SnK₂O₂ (space group P2₁2₁2₁), H interstitial defect / the study of a defect (r2SCAN, against HSE06's band edges) / formation energy of the defect with the Fermi level at mid-gap, under growth conditions that favour it 1.33 eV
LiNaO₂ (space group P6₃/mmc), H interstitial defect / the study of a defect (r2SCAN, against HSE06's band edges) / formation energy of the defect with the Fermi level at mid-gap, under growth conditions that favour it 0.92 eV
ReTeSe (space group P-1), interstitial H / the study of a defect (r2SCAN+rVV10, against HSE06's band edges) / formation energy of the defect with the Fermi level at mid-gap, under growth conditions that favour it 1.43 eV
SrCu2GeSe4 (space group Ama2), interstitial H / the study of a defect (r2SCAN+rVV10, against HSE06's band edges) / formation energy of the defect with the Fermi level at mid-gap, under growth conditions that favour it 1.80 eV / defect formation energy of interstitial hydrogen in the +1 charge state for EF at the top of the valence band 1.02 eV
Rb2SnO3 (space group Cmcm), interstitial H / the study of a defect (r2SCAN, against HSE06's band edges) / formation energy of the defect with the Fermi level at mid-gap, under growth conditions that favour it -0.29 eV
Ca₃Sb₂ (space group Pnma), H interstitial defect / the study of a defect (r2SCAN, against HSE06's band edges, with one trapped carrier's self-interaction removed) / formation energy of the defect with the Fermi level at mid-gap, under growth conditions that favour it 0.18 eV
Sr₃Sb₂O₃ (space group P6₃), H interstitial defect / the study of a defect (r2SCAN, against HSE06's band edges) / formation energy of the defect with the Fermi level at mid-gap, under growth conditions that favour it 1.61 eV
tetragonal Pb₂CsCl₅, Tl replacing Pb / the study of a defect (r2SCAN+rVV10, against HSE06's band edges) / formation energy of the defect with the Fermi level at mid-gap, under growth conditions that favour it -0.27 eV
spinel CdY₂Se₄, H interstitial defect / the study of a defect (r2SCAN+rVV10, against HSE06's band edges) / formation energy of the defect with the Fermi level at mid-gap, under growth conditions that favour it 1.22 eV
kyawthuite (BiSbO₄), Ge replacing Sb / the study of a defect (r2SCAN, against HSE06's band edges) / formation energy of the defect with the Fermi level at mid-gap, under growth conditions that favour it 1.19 eV
Ba₂Si₅N₈ (space group Pmn2₁), H interstitial defect / the study of a defect (r2SCAN, against HSE06's band edges) / formation energy of the defect with the Fermi level at mid-gap, under growth conditions that favour it 1.63 eV / defect formation energy of interstitial hydrogen in the +1 charge state for EF at the top of the valence band -0.43 eV
In6WO12 (space group R-3), interstitial H / the study of a defect (r2SCAN, against HSE06's band edges) / formation energy of the defect with the Fermi level at mid-gap, under growth conditions that favour it -0.45 eV
ZnMgSe₂ (space group Pna2₁), Li replacing Mg / the study of a defect (r2SCAN+rVV10, against HSE06's band edges, with one trapped carrier's self-interaction removed) / formation energy of the defect with the Fermi level at mid-gap, under growth conditions that favour it 0.00 eV
SrMg2Sb2 (space group P-3m1), interstitial H / the study of a defect (r2SCAN, against HSE06's band edges) / formation energy of the defect with the Fermi level at mid-gap, under growth conditions that favour it 1.99 eV
ZnLuRbTe₃ (space group Cmcm), H interstitial defect / the study of a defect (r2SCAN+rVV10, against HSE06's band edges) / formation energy of the defect with the Fermi level at mid-gap, under growth conditions that favour it 1.93 eV / defect formation energy of interstitial hydrogen in the +1 charge state for EF at the top of the valence band 1.20 eV
Li5SiN3 (space group C2/m), C on N's site / the study of a defect (r2SCAN, against HSE06's band edges) / formation energy of the defect with the Fermi level at mid-gap, under growth conditions that favour it 1.41 eV